DFT results

Formula, Symmetry, Functional, Result
Au4 Ba3 Ca4, Immm, r2SCAN, imaginary dielectric function ε_2 (interband only) at 3 eV 2.4; imaginary dielectric function ε_2 (interband only) at 5 eV 5.6
Si2 V2 Y1, I4/mmm, r2SCAN, imaginary dielectric function ε_2 (interband only) at 3 eV 13; imaginary dielectric function ε_2 (interband only) at 5 eV 8.1
Ba1 In2 Rh2, C2/m, r2SCAN, imaginary dielectric function ε_2 (interband only) at 0.5 eV 64; imaginary dielectric function ε_2 (interband only) at 0.75 eV 52; imaginary dielectric function ε_2 (interband only) at 1 eV 41; imaginary dielectric function ε_2 (interband only) at 1.25 eV 31; imaginary dielectric function ε_2 (interband only) at 1.5 eV 24; imaginary dielectric function ε_2 (interband only) at 2 eV 18
Nb3SiC, Cmcm, r2SCAN, imaginary dielectric function ε_2 (interband only) at 0.5 eV 59; imaginary dielectric function ε_2 (interband only) at 0.75 eV 48; imaginary dielectric function ε_2 (interband only) at 1 eV 44; imaginary dielectric function ε_2 (interband only) at 1.25 eV 35; imaginary dielectric function ε_2 (interband only) at 1.5 eV 29; imaginary dielectric function ε_2 (interband only) at 2 eV 23